- Nb-doped Σ5 (001) twist grain boundary in fcc Rh, 1 solute atom per 0.72 nm²: r2SCAN meta-GGA (remark: not checked against measurements) surface segregation energy from a substitutional site in bulk Rh, solute at its most stable site on either fracture surface (negative if bound) -0.42 eV